First-principles data

With PBE+U, we obtain for Eu₂Co₃Ni₉As₇ (space group P6̄, no. 174) a largest atomic spin magnetic moment of 6.670 μB.